{"compound": "H-terminated Si(001)-(2×1) with nonrebonded SB steps", "system": "reaction AsH3(g) + H* → AsH2* + H2(g) (exchange with a surface group; the two bonds swap partners) at a surface Si atom at a step's edge, 4.73 nm² simulation cell", "method": "RPBE//r²SCAN+rVV10", "remark": "not checked against measurements", "precursor-state adsorption energy before reaction (negative = bound) [eV]": 0.16, "net reaction energy including product desorption, from separated reactants to separated products [eV]": 0.10, "product-complex energy relative to the separated reactants (products adsorbed, not yet desorbed) [eV]": 0.10, "desorption energy of the gaseous product [eV]": 0.00}
{"compound": "solid Hf(C13H14)(OMe)(Me) (C13H14 has SMILES CC(C)(c1ccc[cH-]1)c1ccc[cH-]1)", "system": "molecular solid, P21/c, 4 f.u. per primitive cell, assumed isostructural with the zirconium analogue", "method": "r²SCAN+rVV10//rev-vdW-DF2", "remark": "the same calculation in rev-vdW-DF2 missed its lab check on differences between like compounds", "energy of sublimation in the static-lattice approximation [kJ mol⁻¹]": 117.3, "molar enthalpy of sublimation at T = 298 K [kJ mol⁻¹]": 113.0}
{"compound": "aqueous-phase deprotonation [Ga(H2O)6]³⁺ → [Ga(OH)(H2O)5]²⁺ + H⁺", "method": "r²SCAN-D4/SMD//B3LYP-D4 with no outer waters and a literature proton hydration energy", "remark": "the same calculation in ωB97M-V/SMD missed its lab check; the method's mean absolute error on like measurements is 4.0 log units", "dissociation constant (pKa, 25 °C)": -3.3}
{"compound": "appearance of O⁺ from gaseous BrO2 under electron impact (co-products: BrO + 2 e⁻)", "method": "r²SCAN-D4//ωB97X-D3(BJ)", "remark": "not checked against measurements", "thermochemical threshold E_th(0 K) [eV]": 16.04}
{"compound": "amorphous InGaZnO4", "system": "Ga atom (bonded to 5 O; 3.85 Å from the defect) at interstitial H (charge -1; as H on metal; nearest metals Zn at 1.7 Å, Ga at 1.9 Å, In at 3.0 Å, In at 3.3 Å and Zn at 3.4 Å)", "method": "HSE06 on r²SCAN geometries", "remark": "such values missed their lab check; a learned potential made the glass; usually not the lowest form at this charge", "⁷¹Ga quadrupole coupling constant (C_Q) [MHz]": 6.9}
{"compound": "anion dissociation (AlBrI2⁻ → AlBrI + I⁻, gas phase)", "method": "ωB97M-V//ωB97X-D3(BJ)", "remark": "not checked against measurements", "fragmentation energy at 0 K [eV]": 2.03}
{"compound": "Ge", "space_group": "Fd-3m, no. 227", "system": "Ag interstitial at the (111) coherent twin boundary, charge state +1, relative to its most stable bulk site", "method": "HSE06 on r²SCAN geometries (VASP)", "remark": "not checked against measurements", "site energy at 0.0 Å from the fault center with 6 Ge neighbors [eV]": -0.226}
{"compound": "SiF3CH3* dissociation to CH3* + SiF3* on Mo3Si(110)-Si", "method": "r²SCAN+rVV10//rev-vdW-DF2", "remark": "the same calculation in rev-vdW-DF2 missed its lab check; DFT didn't follow the whole path", "E_TS − E_IS, with the adsorbed reactant as initial state [eV]": 1.07, "E_TS − E(gas-phase reactant) [eV]": 0.69}